Calculated properties

Within a hydrogen-like model (on r2SCAN's band mass), Se on N's site in YTa3N6 (space group P21/m) (remark: a hydrogen-like estimate) is found to have a donor level below the CBM (HSE06) of 0.00 eV and a HSE06 trap depth of the deepest defect level, relative to the nearest band edge of 0.00 eV. Manganese in an interstitial position (Mn_i) in Ho3ONSe2 (space group C2/m) was studied in the study of a defect in HSE06 (in r2SCAN's lattice) (remark: 4f levels left out), where its donor level below the CBM (HSE06) equals 0.30 eV, its HSE06 defect acceptor level above the VBM equals 2.95 eV and its HSE06 trap depth of the deepest defect level, relative to the nearest band edge equals 0.79 eV. Within the study of a defect in HSE06 (with r2SCAN's lattice and size correction), Cl on As's site in zinc-blende GaAs (space group F-43m) is found to have a donor level below the CBM (HSE06) of 0.15 eV and a HSE06 trap depth of the deepest defect level, relative to the nearest band edge of 0.15 eV. Within the study of a defect in HSE06 (with r2SCAN's lattice and size correction), tin-site bismuth (Bi_Sn) in Ti3Sn2O10 (space group Cmm2) is found to have a donor level below the CBM (HSE06) of 1.68 eV, a HSE06 defect acceptor level above the VBM of 1.76 eV and a HSE06 trap depth of the deepest defect level, relative to the nearest band edge of 1.68 eV. Zinc-site chromium (Cr_Zn) in MgZn7Se8 (space group F-43m) was studied in the study of a defect in HSE06 (with r2SCAN's lattice and size correction), where its donor level below the CBM (HSE06) equals 2.00 eV, its HSE06 defect acceptor level above the VBM equals 2.19 eV and its HSE06 trap depth of the deepest defect level, relative to the nearest band edge equals 0.49 eV. Yttrium-site hafnium (Hf_Y) in α-Y2Si2O7 was studied in the study of a defect in HSE06 (with r2SCAN's lattice and size correction), where its donor level below the CBM (HSE06) equals 1.25 eV, its HSE06 defect acceptor level above the VBM equals 5.30 eV and its HSE06 trap depth of the deepest defect level, relative to the nearest band edge equals 1.25 eV. Within a hydrogen-like model (on r2SCAN's band mass), zinc-site aluminum (Al_Zn) in Zn2SnGeAs4 (space group I-4) (remark: a hydrogen-like estimate) is found to have a donor level below the CBM (HSE06) of 0.00 eV and a HSE06 trap depth of the deepest defect level, relative to the nearest band edge of 0.00 eV. Within the study of a defect in HSE06 (with r2SCAN+rVV10's lattice and size correction), P on Ge's site in GeSeS (space group P21/c) is found to have a donor level below the CBM (HSE06) of 0.77 eV, a HSE06 defect acceptor level above the VBM of 2.07 eV and a HSE06 trap depth of the deepest defect level, relative to the nearest band edge of 0.77 eV. Within a hydrogen-like model (on r2SCAN's band mass), hydrogen in an interstitial position (H_i) in stannite Cu2HgSnSe4 (space group I-42m) (remark: a hydrogen-like estimate) is found to have a donor level below the CBM (HSE06) of 0.01 eV and a HSE06 trap depth of the deepest defect level, relative to the nearest band edge of 0.01 eV. Cadmium-site titanium (Ti_Cd) in CdBeSe2 (space group Pna21) was studied in the study of a defect in HSE06 (with r2SCAN's lattice and size correction), where its donor level below the CBM (HSE06) equals 1.53 eV and its HSE06 trap depth of the deepest defect level, relative to the nearest band edge equals 1.28 eV. Within the study of a defect in HSE06 (with r2SCAN's lattice and size correction), Hf on Nd's site in NdAsO4 (space group P21/c) (remark: 4f levels left out) is found to have a donor level below the CBM (HSE06) of 2.13 eV, a HSE06 defect acceptor level above the VBM of 4.17 eV and a HSE06 trap depth of the deepest defect level, relative to the nearest band edge of 2.13 eV. Interstitial Be in ZrO2 (space group Pca21) was studied in the study of a defect in HSE06 (with r2SCAN's lattice and size correction), where its donor level below the CBM (HSE06) equals 0.61 eV, its HSE06 defect acceptor level above the VBM equals 4.89 eV and its HSE06 trap depth of the deepest defect level, relative to the nearest band edge equals 1.13 eV. Interstitial Na in As2Se2S (space group C2/m) was studied in the study of a defect in HSE06 (with r2SCAN+rVV10's lattice and size correction), where its donor level below the CBM (HSE06) equals 0.12 eV and its HSE06 trap depth of the deepest defect level, relative to the nearest band edge equals 0.12 eV. Indium-site germanium (Ge_In) in BiInS3 (space group P21/m) was studied in the study of a defect in HSE06 (with r2SCAN+rVV10's lattice and size correction), where its donor level below the CBM (HSE06) equals 0.85 eV, its HSE06 defect acceptor level above the VBM equals 1.15 eV and its HSE06 trap depth of the deepest defect level, relative to the nearest band edge equals 0.85 eV. Bismuth-site tungsten (W_Bi) in Bi4Te3Se3 (space group R3m) was studied in the study of a defect in HSE06 (with r2SCAN+rVV10's lattice and size correction), where its donor level below the CBM (HSE06) equals 0.20 eV and its HSE06 trap depth of the deepest defect level, relative to the nearest band edge equals 0.24 eV. Carbon-site boron (B_C) in ZnH2C4O4 (space group C2/c) was studied in the study of a defect in HSE06 (with r2SCAN's lattice and size correction), where its donor level below the CBM (HSE06) equals 1.69 eV, its HSE06 defect acceptor level above the VBM equals 3.08 eV and its HSE06 trap depth of the deepest defect level, relative to the nearest band edge equals 1.69 eV. V on Si's site in 6H-SiC (space group P63mc) was studied in the study of a defect in HSE06 (with r2SCAN's lattice and size correction), where its donor level below the CBM (HSE06) equals 1.75 eV, its HSE06 defect acceptor level above the VBM equals 2.04 eV and its HSE06 trap depth of the deepest defect level, relative to the nearest band edge equals 1.16 eV. Within the study of a defect in HSE06 (with r2SCAN's lattice and size correction), cadmium-site tungsten (W_Cd) in CdZn2S3 (space group Cc) is found to have a donor level below the CBM (HSE06) of 0.48 eV and a HSE06 trap depth of the deepest defect level, relative to the nearest band edge of 1.22 eV. Within a hydrogen-like model (on r2SCAN's band mass), B on Zn's site in chalcopyrite ZnGeSb2 (space group I-42d) (remark: a hydrogen-like estimate) is found to have a donor level below the CBM (HSE06) of 0.00 eV and a HSE06 trap depth of the deepest defect level, relative to the nearest band edge of 0.00 eV. Nickel in an interstitial position (Ni_i) in K2Zn2O3 (space group P21/c) was studied in the study of a defect in HSE06 (in r2SCAN's lattice), where its donor level below the CBM (HSE06) equals 0.34 eV and its HSE06 trap depth of the deepest defect level, relative to the nearest band edge equals 1.09 eV. Arsenic in an interstitial position (As_i) in Sm3NS3 (space group Pnma) was studied in the study of a defect in HSE06 (with r2SCAN's lattice and size correction) (remark: 4f levels left out), where its donor level below the CBM (HSE06) equals 0.85 eV, its HSE06 defect acceptor level above the VBM equals 1.33 eV and its HSE06 trap depth of the deepest defect level, relative to the nearest band edge equals 0.93 eV. Within a hydrogen-like model (on r2SCAN's band mass), magnesium-site bismuth (Bi_Mg) in olivine Mg2GeO4 (remark: a hydrogen-like estimate) is found to have a donor level below the CBM (HSE06) of 0.10 eV. Within the study of a defect in HSE06 (with r2SCAN's lattice and size correction), silicon-site tungsten (W_Si) in BeSiAsP (space group Cc) is found to have a donor level below the CBM (HSE06) of 1.40 eV, a HSE06 defect acceptor level above the VBM of 1.55 eV and a HSE06 trap depth of the deepest defect level, relative to the nearest band edge of 0.30 eV. Within a hydrogen-like model (on r2SCAN's band mass), Zr on Y's site in YScN2 (space group R-3m) (remark: a hydrogen-like estimate) is found to have a donor level below the CBM (HSE06) of 0.00 eV and a HSE06 trap depth of the deepest defect level, relative to the nearest band edge of 0.00 eV.